Calculated properties

According to PBEsol+D3(BJ), SnCaSeS (space group I-4m2) has an E_f of -1.50 eV per atom.
At the optB88-vdW level, Hf2Si (space group I4/mcm) shows a density of electronic states g(E) within roughly 0.4 eV on either side of the Fermi level of 0.489 states/eV per atom.
According to DFT (r2SCAN), a freestanding sheet of CrSeI (space group Pmmn) (1 ML) has a net magnetization of 1.00 Bohr magnetons per atom.
At the DFT-PBEsol level, Sb_Ge (4-fold site) in calcium platinum germanide Ca2PtGe2 (space group C2/m) (site fraction 1/12) shows a density of electronic states g(E) within roughly 0.4 eV on either side of the Fermi level of 0.407 states/eV per atom.
At the hybrid DFT (HSE06) level, the (100) surface of lanthanum palladium antimonide LaPdSb2 (space group P4/nmm) (6.7 Å thin film) (remark: doubtful: it includes the strain energy of another functional's geometry) shows a surface energy γ of 0.91 J/m2.
At the r2SCAN+rVV10 level, Zn substituting for Al (4-fold site) in Al4TiO8 (space group C2/m) (1 in 12) shows a total magnetization of the cell of 1 Bohr magnetons and a highest spin magnetic moment among all atomic sites of 0.205 Bohr magnetons.
According to TASK, the (001) surface of potassium sodium niobium selenide K2NaNbSe4 (space group I-42m) (10.9 Å thin film) has an ionisation energy of 5.55 eV.
According to SCAN, the (10-10) surface of sodium iridium sulfide NaIrS2 (space group P-3m1) (6.3 Å thin film) (remark: doubtful: it includes the strain energy of another functional's geometry) has a surface energy γ of 0.92 J/m2.
At the DFT-PBEsol level, the (100) surface of HgS (space group Pmn21) (15.3 Å film) shows an absorbed-to-incident intensity ratio I_abs/I_0 at 589 nm (free-standing film) of 4.336 % and an absorbed-to-incident intensity ratio I_abs/I_0 at 193 nm (free-standing film) of 22.62 %.
At the DFT (r2SCAN) level, Al_B in bandylite (H4CuBO4Cl) (site fraction 1/4) shows a total magnetization of the cell of 4 Bohr magnetons and a highest spin magnetic moment among all atomic sites of 0.746 Bohr magnetons.
According to DFT (r2SCAN), the (100) surface of zinc vanadium oxide Zn2VO4 (space group C2/m) (15.2 Å thin film) has a highest spin magnetic moment among all atomic sites of 0.884 Bohr magnetons.
At the HISS level, S_Br in a sheet of LaBrI2 (site fraction 1/8) shows a conduction band minimum below the vacuum level of 5.29 eV.
At the optB88-vdW level, Tl_In (site 3 of 3) in Sr-Au-In compound Sr2AuIn3 (space group Cm) (site fraction 1/12) (remark: doubtful: it includes the strain energy of another functional's geometry) shows a substitutional energy of 0.31 eV.
At the MVS level, P_C (site 1 of 2) in Ti4C3Sb (space group P63/mmc) (16.7% P doping) shows a density of electronic states g(E) within roughly 0.4 eV on either side of the Fermi level of 0.429 states/eV per atom.
At the DFT-PBEsol level, a neutral Ga vacancy (site 3 of 5) in Ga7AlP8 (space group Pm) (32-atom cell) shows a calculated widest gap in the density of states around E_F of 1.113 eV and a calculated ε(lowest unoccupied) − ε(highest occupied) of 0.000 eV.
According to DFT-PBEsol, the Mo-W-Co-Ni compound MoWCo4Ni2 (space group Cmmm) has an E_f of -0.07 eV per atom.
At the PET-MAD-S 1.6 (machine-learned potential) level, Y3ScTe8 (space group C2) shows a modulus of rigidity (Hill average) of 19.76 GPa, a Young's modulus (Voigt–Reuss–Hill average) of 50.68 GPa, a highest Γ-point phonon frequency of the simulation cell of 185.1 cm-1, an energy relative to the composition-weighted average of ScTe2 and YTe2 in their Immm forms of 7.716 meV/atom, a Poisson's ratio (Hill) of 0.282 and a polycrystalline longitudinal sound velocity of 3.267 km s⁻¹.
According to DFT (r2SCAN), the (10-11) surface of Mg-In compound Mg2In3 (space group R-3m) (11.5 Å thin film) has a work function φ of 3.78 eV.
According to PET-MAD-S 1.6 (machine-learned potential), V3C (space group Cmcm) has an incompressibility of 218 GPa.
At the r2SCAN+D3(BJ) level, Ge substituting for Ga in Sc2GaAl2N5 (space group R-3m) (1 in 4) shows a substitutional energy of 1.83 eV.
According to vdW-DF2, the Pt-Ni-Al compound Pt3NiAl4 (space group P4/mmm) has a density of electronic states g(E) within roughly 0.4 eV on either side of the Fermi level of 0.373 states/eV per atom.
According to DFT-PBEsol, the (100) surface of Fe-Zn-Ga compound Fe4ZnGa (space group C2/m) (14.0 Å thin film) has a density of electronic states g(E) within roughly 0.2 eV on either side of the Fermi level of 0.685 states/eV per atom, a spin polarisation near the Fermi level of -20.14 % and a highest spin magnetic moment among all atomic sites of 2.563 Bohr magnetons.
At the WC level, Zr7C3N4 (space group Cm) shows a density of electronic states g(E) within roughly 0.4 eV on either side of the Fermi level of 0.242 states/eV per atom.
According to HISS, neutral Al_Fe in Fe-Al compound FeAl5 (space group I4/mcm) (24-atom supercell) has a density of electronic states g(E) within roughly 0.4 eV on either side of the Fermi level of 0.241 states/eV per atom.
According to DFT (LDA), the (100) surface of BaMg2O3 (space group Immm) (8.9 Å film) (remark: doubtful: it includes the strain energy of another functional's geometry) has a surface energy γ of 1.49 J/m2.
At the DFT-PBEsol level, neutral V_Cr in thallium chromium lead oxide Tl2Cr2PbO8 (space group R-3m) (26 atoms per supercell, pure elements as reference) shows an E_form of 10.29 eV.
According to MN12-SX, the gallium aluminum selenide GaAl2Se3 (space group C2/m) (remark: doubtful: the result may owe much to the strain of another method's geometry) has a calculated band gap of 2.63 eV.
At the hybrid DFT (HSE06) level, P_S (next to 1 Mg and 3 Zn) in Zn3MgS2Te2 (space group Pm) (site fraction 1/8) shows a substitutional energy of 2.32 eV.
At the r2SCAN+SOC level, Ba_Ca (12-fold site) in Ca-Zn-Ga compound Ca3Zn2Ga9 (space group C2/m) (site fraction 1/6) shows a density of electronic states g(E) within roughly 0.4 eV on either side of the Fermi level of 0.326 states/eV per atom.
According to hybrid DFT (HSE06), the strontium chromium oxide Sr2CrO3 (space group Immm) has a net magnetization of 0.67 Bohr magnetons per atom.
According to hybrid DFT (HSE06), Cu substituting for Zn (site 1 of 4) in ZrTi3Zn8 (space group P3m1) (1 in 24) has a density of electronic states g(E) within roughly 0.4 eV on either side of the Fermi level of 0.356 states/eV per atom, a spin polarisation near the Fermi level of -7.46 %, a total magnetization of the cell of 18.11 Bohr magnetons and a highest spin magnetic moment among all atomic sites of 1.577 Bohr magnetons.
At the MACE-MPA-0 (machine-learned potential) level, the Sc-Rh-Pd compound Sc2RhPd (space group P4/mmm) shows a lowest ω_opt(Γ) (< 0 if imaginary) of 96.15 cm-1.